{"formula": "cubic Fe4AlSi3", "sg": "Im-3m, #229", "case": "spin-orbit: if heavy", "xc": "r2SCAN meta-GGA", "phonon-limited resistivity at 300 K along the best direction in r2SCAN, with any correction for spin-orbit coupling [μΩ cm]": 4.14, "ratio of the highest to the lowest resistivity by direction in r2SCAN, with any correction for spin-orbit coupling": 1.00, "phonon-limited resistivity at 77 K by Ziman's formula in r2SCAN, with any correction for spin-orbit coupling [μΩ cm]": 0.25, "rise of the phonon-limited resistivity with temperature at 300 K in r2SCAN, with any correction for spin-orbit coupling [% per K]": 0.442, "Drude lifetime of the electrons at 300 K in r2SCAN, with any correction for spin-orbit coupling [fs]": 53.3, "plasma energy in r2SCAN, with any correction for spin-orbit coupling [eV]": 4.71}
{"formula": "tetragonal Bi2ZnO6", "sg": "P42/mnm, #136", "case": "temperature: 300, grain: 50", "xc": "r2SCAN meta-GGA", "remark": "without scattering by electrons", "lattice thermal conductivity in its best direction at 300 K by the Boltzmann equation in r2SCAN [W/(m K)]": 7.94, "mean lattice thermal conductivity with one isotope of each element at 300 K by the Boltzmann equation in r2SCAN [W/(m K)]": 7.89, "lattice thermal conductivity along a at 300 K by the Boltzmann equation in r2SCAN [W/(m K)]": 7.94, "lattice thermal conductivity along b at 300 K by the Boltzmann equation in r2SCAN [W/(m K)]": 7.94, "lattice thermal conductivity along c at 300 K by the Boltzmann equation in r2SCAN [W/(m K)]": 7.67}
{"formula": "rhombohedral Be3Si4CN6", "sg": "R3, #146", "xc": "r2SCAN meta-GGA", "net moment [μB/atom]": 0.00}
{"formula": "tetragonal LiPd2Ga", "sg": "P4/mmm, #123", "xc": "r2SCAN meta-GGA", "net moment [μB/atom]": 0.00}
{"formula": "orthorhombic Mg2HgTe3", "sg": "Cmc21, #36", "case": "temperature: 300", "xc": "Boltzmann equation in PET-MAD, on a structure that the potential relaxed and DFT didn't", "mean lattice thermal conductivity at 300 K by the Boltzmann equation in a learned potential [W/(m K)]": 1.39, "lattice thermal conductivity in its best direction at 300 K by the Boltzmann equation in a learned potential [W/(m K)]": 1.72, "lattice thermal conductivity in its worst direction at 300 K by the Boltzmann equation in a learned potential [W/(m K)]": 1.11, "ratio of the best direction's lattice thermal conductivity to the worst's at 300 K by the Boltzmann equation in a learned potential": 1.55, "mean lattice thermal conductivity with one isotope of each element at 300 K by the Boltzmann equation in a learned potential [W/(m K)]": 1.41, "mean width of the phonons, as a share of their frequency, at 300 K by the Boltzmann equation in a learned potential [%]": 2.35}
{"formula": "Al9Sb7Te3", "sg": "Cm", "xc": "r2SCAN+rVV10", "net moment [μB/atom]": 0.00}
{"formula": "rhombohedral La2Tc3Ni", "sg": "R-3m, #166", "xc": "r2SCAN meta-GGA", "density [g/cm³]": 9.24, "energy above competing phases [meV/atom]": 76, "cohesive energy [eV/atom]": 5.24, "states at Fermi level [per eV per atom]": 0.99}
{"formula": "PbSn3O8", "sg": "P2", "case": "wavelength: 355, thickness: 2000, diameter: 50, bias: 3, gap: HSE06, bands: semilocal", "xc": "a photodiode's simulation (drift-diffusion, with HSE06's gap and AMSET on r2SCAN's bands)", "photodiode bandwidth [GHz]": 10.63, "quantum efficiency at 355 nm [%]": 100, "bandwidth-efficiency product [GHz]": 10.63, "saturation current density [A/cm²]": 579.0}